Formula  Space group  System  Method  Remark  Result
Rb4CsI4Cl  Immm, orthorhombic  -  HSE06 hybrid DFT  -  calculated Eg 4.8 eV
MgHgBeS3  Imm2  -  r2SCAN meta-GGA  -  lowest optical phonon frequency at Γ (imaginary shown as negative) 34.77 cm-1; one-third of the trace of the high-frequency dielectric tensor 5.432; mean long-wavelength refractive index 2.331
Zn2Cd2LaBa  P-3m1, trigonal  -  r2SCAN+SOC  -  E_f -0.3 eV/atom
Al2GaCo3  P4/mmm, tetragonal  -  HSE06 hybrid DFT  without LO-TO splitting  maximum zone-center phonon frequency (no LO-TO splitting) 435 cm-1
ZrHfN2  Pmma, orthorhombic  -  DFT (PBEsol)  -  D(E) averaged from about 0.2 eV below to about 0.2 eV above EF 0.265 states/eV per atom; shear modulus (VRH average) 164.4 GPa; Hill-averaged Young's modulus 410.5 GPa; ν_VRH 0.248; longitudinal wave velocity of the polycrystalline aggregate 6.789 km/s; vt (polycrystal) 3.928 km/s
AlGa2BN4  P-42m, tetragonal  biaxially strained by +0.75% in the (001) plane  SOGGA  -  strain energy 1.066 meV atom⁻¹; half-trace of the in-plane stress tensor (compression negative) 2.502 GPa
MgAs2P2  P2_1/c, monoclinic  -  r2SCAN meta-GGA  -  E_f -0.3 eV/atom
As2Te5  Fdd2, orthorhombic  -  DFT-LDA  -  lowest optical phonon frequency at Γ (imaginary shown as negative) -31.47 cm-1
Al4P2AsSb  P3m1  -  r2SCAN meta-GGA  -  effective mass of electrons 0.36 m₀
Hg3CdS2Te2  R3m, rhombohedral  -  r2SCAN meta-GGA  -  volume per atom 31 Å³/atom
GaCd2AgTe4  Pmn2_1, orthorhombic  -  r2SCAN+D4  -  effective mass of electrons 0.09 m₀
SnS  I4_1md, tetragonal  -  DFT (PBEsol)  -  D(E) averaged from about 0.2 eV below to about 0.2 eV above EF 0.357 states/eV per atom; ⟨vF⟩ 3.817 10⁵ m/s